Simulation summary

the cubic MgAg (110)/zircon GdVO₄ (100) interface was studied in r2SCAN+rVV10 (remark: this method failed a lab check: work of separation), where its work of separation equals 0.80 J/m².
cubic CsCl (110) grown on tetragonal AlGaAs₂ (100) [zincblende (110)] was studied in r2SCAN+rVV10 with HSE06 band edges, where its barrier height for holes going from the film to the substrate equals -3.89 eV and its barrier height for electrons going from the substrate to the film equals 0.95 eV.
hexagonal close-packed Os (0001) deposited on orthorhombic GeSe (100) was studied in r2SCAN+rVV10 with HSE06 band edges (remark: this method failed a lab check: a barrier's change between two metals on one substrate), where its n-SBH equals 0.47 eV and its p-SBH equals 0.86 eV.
Within HSE06 + SOC, GaAs0.4375Sb0.5625/AlAs0.6875Sb0.3125 on InP(001) is found to have a barrier height for electrons going from the first layer to the second layer of 0.235 eV, a barrier height for holes going from the first layer to the second layer of 0.595 eV, a calculated E_g(first layer) of 0.693 eV and a calculated E_g(second layer) of 1.523 eV.